{"compound": "o-HfO2", "space_group": "Pca21, No. 29", "system": "Ti–vacancy complex (Ti_{Hf}–v_{O}), charge +1, spin 1/2, on the O site with 4 Hf at a mean 2.18 Å, about C1 symmetry, nucleus: Hf with 7 O at 2.09 to 2.24 Å, 3.69 Å from the atom with the most spin", "method": "DD-PBE0 on HSE06 geometries", "remark": "hardly checked against measurements for such a metal; the electron may be partly the host's own; the isotropic part lacks core polarization", "A_iso(¹⁷⁷Hf) [MHz]": 7.89, "dipolar ¹⁷⁷Hf hyperfine coupling constant T (A∥ = a_iso + 2T) [MHz]": 0.40}